Simulation summary

Compound  Symmetry  Case  Method  Result  lab value
monoclinic neodymium orthotantalate  C2/c  temperature: 300  DFT-r2SCAN  largest principal value of the r2SCAN BTE lattice thermal conductivity tensor at room temperature 4.93 W/(m K); lattice contribution to the thermal conductivity at room temperature (directional average, single isotope per element, r2SCAN + BTE) 4.25 W/(m K); Γ_4ph/Γ_total of heat-carrying phonons at room temperature (r2SCAN, BTE) 9 %; Λ at κ_cum/κL = 0.5 (r2SCAN phonon BTE, 300 K) 15.1 nm  -
Zr5Ir3P  P63/mcm  -  DFT-r2SCAN  volumetric mass density 10.62 g cm⁻³; formation energy ΔEcp relative to the most competing phases 116 meV atom⁻¹; E_coh per atom 6.85 eV atom⁻¹; density of states at the Fermi level 0.63 per eV per atom  -
RbNbSeS2  Cc  -  r2SCAN+rVV10  magnetization M 0.00 Bohr magnetons per atom  -
orthorhombic CsBeH₃ (cesium beryllium hydride)  Immm  -  r2SCAN+rVV10  magnetization M 0.00 Bohr magnetons per atom  -
hexagonal BaPdBi intermetallic  P6₃/mmc  -  r2SCAN+rVV10  ΔHf -0.84 eV atom⁻¹  -
rock-salt scandium monoselenide  -  -  DFT-PBEsol  ρ(300 K) for 8 nm × 8 nm wire 49.7 uOhm cm  -
rock-salt yttrium monoantimonide  -  -  DFT-r2SCAN  magnetization M 0.00 Bohr magnetons per atom  -
MgRh4Al3  P4/mmm  -  DFT-r2SCAN  ΔHf -1.06 eV atom⁻¹  -
monoclinic KNa₂B₃O₆  C2  -  DFT-r2SCAN  volumetric mass density 2.47 g cm⁻³; formation energy ΔEcp relative to the most competing phases 23 meV atom⁻¹; E_coh per atom 5.64 eV atom⁻¹  -
tetragonal sulfur diiodide  P4₂nm  -  DFT-HSE06  computed minimum direct band gap 1.61 eV  -
C40 vanadium disilicide  -  -  DFT-r2SCAN  volumetric mass density 4.75 g cm⁻³; formation energy ΔEcp relative to the most competing phases -115 meV atom⁻¹; E_coh per atom 5.13 eV atom⁻¹; density of states at the Fermi level 0.52 per eV per atom  density 4.71 g/cm³ (CrSi2 type, X-ray)
cubic Cs₂KYCl₆ (cesium potassium yttrium chloride)  Fm-3m  -  r2SCAN+rVV10  volumetric mass density 2.97 g cm⁻³; formation energy ΔEcp relative to the most competing phases 12 meV atom⁻¹; E_coh per atom 4.01 eV atom⁻¹  -